First-principles data

MgSc2In (space group Cmcm), Sc_{In}^{×} defect, 32-site supercell, all Δμ = 0 relative to the elemental phases by SG4 (remark: doubtful: it includes the strain energy of another functional's geometry) -> defect formation enthalpy ΔHf 1.93 eV
PtNi2Ag3O6 (space group C2/m), Ni_{Ag}^{×} defect (site 1 of 2), 36-site supercell, all Δμ = 0 relative to the elemental phases by r²SCAN+rVV10 (remark: doubtful: it includes the strain energy of another functional's geometry) -> defect formation enthalpy ΔHf 0.21 eV
Hf3Zr3Ti2N8 (space group Cm), neutral Zr vacancy (site 2 of 3), 48-atom cell, from the pure elements by r²SCAN+D3(BJ)-ATM -> defect formation enthalpy ΔHf 2.41 eV
HgSnS (space group P-1), Hg_{Sn}^{×} defect, 36-site supercell, all Δμ = 0 relative to the elemental phases by HSE06 (remark: doubtful: it includes the strain energy of another functional's geometry) -> defect formation enthalpy ΔHf 0.47 eV
FeAg3F7 (space group Cmmm), V_{Ag}^{×} defect (8-fold site), 33-site supercell, all Δμ = 0 relative to the elemental phases by PBEsol (remark: not the ground state) -> defect formation enthalpy ΔHf 0.21 eV
W2S3Te (space group P3m1), S_{Te}^{×} defect (site 2 of 2), 36-site supercell, all Δμ = 0 relative to the elemental phases by PET-MAD-S 1.6+D3(BJ) (machine-learned potential) -> defect formation enthalpy ΔHf -1.90 eV
NbNi2 (space group P63/mmc), Nb_{Ni}^{×} defect (site 1 of 2), supercell of 36 atoms, under nickel-rich conditions by r²SCAN -> defect formation enthalpy ΔHf 0.78 eV
Ti5Ni4P4 (space group P-1), V_{Ti}^{×} defect (4-fold site), 26-site supercell, all Δμ = 0 relative to the elemental phases by PBEsol (remark: doubtful: it relaxed to a cell whose proportions differ from the given one's by over 8%) -> defect formation enthalpy ΔHf 3.35 eV